We ran optB88-vdW on Ag2ClF2 (space group Fddd) and found that its atomic volume is 17.4 Å^3/atom.